First-principles data

| Crystal | Case | Theory | Result |
|---|---|---|---|
| gaseous TeH(SiH3) | - | PBE0-D3(BJ) | Te-H distance (centre to ligand) 1.658 Å; Te-Si distance (centre to ligand) 2.495 Å; intrinsic atomic orbital charge on the central Te -0.08 e; Bader charge on the central Te -0.24 e |
| gaseous TeH(NEtMe) | - | PBE0-D3(BJ) | Te-H distance (centre to ligand) 1.679 Å; Te-N distance (centre to ligand) 2.022 Å; intrinsic atomic orbital charge on the central Te 0.31 e; Bader charge on the central Te 0.66 e |
| gaseous TeH(OEt)⁺ | doublet, cation of: ethoxohydridotellurium | ωB97X-D3(BJ) | Te-H distance (center to ligand) 1.665 Å; Te-O distance 1.867 Å; H-Te-O angle 97 degrees |
| gaseous TeHPh | - | PBE0-D3(BJ) | Te-H distance (centre to ligand) 1.660 Å; Te-C distance (centre to ligand) 2.116 Å; intrinsic atomic orbital charge on the central Te 0.16 e; Bader charge on the central Te 0.46 e |